LDA run on LiLuPdSn (F-43m) finished: mean electron effective mass = 0.54 m_e
r2SCAN+rVV10 run on triclinic SnC2N2Te2 (P-1, #2) (remark: doubtful) finished: mean electron effective mass = 1.04 m_e
PBEsol run on B2NP (Pmc21) finished: mean electron effective mass = 0.37 m_e
PBEsol run on monoclinic Pb2SnZnTe4 (Pm, #6) (remark: doubtful) finished: mean electron effective mass = 0.21 m_e
PBEsol run on tetragonal ordered Cs0.5Rb0.5CaSb (P4mm, #99) (remark: doubtful) finished: mean electron effective mass = 0.59 m_e
PBEsol run on orthorhombic LuAl2GaN4 (Pmm2, #25) finished: mean electron effective mass = 0.45 m_e
LDA run on monoclinic Sc2In3YN6 (C2/m, #12) (remark: doubtful) finished: mean electron effective mass = 0.62 m_e
mTASK run on rhombohedral KMg4Bi3 (R-3m, #166) finished: mean electron effective mass = 0.15 m_e
PBEsol run on rhombohedral Ca2In4S7O (R3m, #160) finished: mean electron effective mass = 0.26 m_e
PBEsol run on KNa4F5 (R-3m) finished: mean electron effective mass = 0.55 m_e
rev-vdW-DF2 run on rhombohedral RbYSeTe (R3m, #160) finished: mean electron effective mass = 0.50 m_e
TM run on AlGaPSb (Pmc21) finished: mean electron effective mass = 0.19 m_e
rVV10 run on hexagonal SnHgSeTe (P63mc, #186) (remark: doubtful: the gap is so narrow that the bands may be inverted) finished: mean electron effective mass = 0.30 m_e
PBEsol run on rhombohedral La2LuAlS6 (R3, #146) finished: mean electron effective mass = 0.92 m_e
revTPSS run on tetragonal SrAg2Te2 (I4/mmm, #139) finished: mean electron effective mass = 0.22 m_e
PBEsol run on monoclinic Ba3Sr2N2S2 (Cm, #8) finished: mean electron effective mass = 0.33 m_e